Simulation summary

Compound & Symmetry & Case & Theory & Remark & Result \\
\hline
Li$_{2}$PtIn & F$\bar{4}$3m & - & DFT-r2SCAN & - & energy of formation -0.6 eV per atom \\
Ni2Be & I4/mmm & - & DFT-r2SCAN & - & bulk modulus 205 GPa \\
CdGaSbTe & R3m & $\mathrm{Ag_{i}}$ center & a hydrogen-like model (on r²SCAN+rVV10's band mass) & a hydrogen-like estimate & defect's donor level, below the conduction-band bottom 0.00 eV; defect's deepest level, from the nearer band edge 0.00 eV \\
SrIn$_{4}$ & I4/mmm & - & r²SCAN+rVV10 & - & elongation of the equilibrium shape 1.08; flatness of the equilibrium shape 1; share of the equilibrium shape on its main form of face 56 %; mean surface energy of the equilibrium shape 0.60 J/m²; formation energy of a 5 nm particle -0.267 eV per atom; sphericity of the equilibrium shape 0.94 \\
BaCaGe & Pnma & - & DFT-r2SCAN & - & shear modulus 20 GPa; Young's modulus 49 GPa \\
Zr7Te & Fm-3m & face: (1 0 0) & DFT-r2SCAN & - & surface energy of the lowest termination of (100) 1.03 J/m²; work function of the lowest termination of (100) 4.39 eV \\
CaNbN2 & #166 & - & DFT-r2SCAN & - & volume 12 Å³ per atom \\
BaPtSi$_{2}$ & Pmmn & - & DFT-r2SCAN & - & volume 23 Å³ per atom \\
Pb$_{2}$ZrTiO$_{6}$ (PZT 50/50) & I4mm & $\mathrm{Tl_{Pb}}$ center & the study of a defect (r²SCAN, against HSE06's band edges) & - & defect's formation energy in mid-gap, under the growth that favours it 0.00 eV \\
CaRhCu & Pnma & (101) surface & RPBE & relaxed again to a volume 9% larger than its try's & adsorption energy of O by RPBE -0.27 eV; adsorption energy of CO by RPBE -2.25 eV; adsorption energy of O less that of CO by RPBE 1.99 eV \\
GeAs$_{4}$Se$_{4}$ & P$\bar{3}$m1 & - & r²SCAN+rVV10 & - & shear modulus 28 GPa; Young's modulus 68 GPa \\
defect chalcopyrite manganese thiogallate & - & - & r²SCAN+rVV10 & - & net moment 0.0 μB per atom \\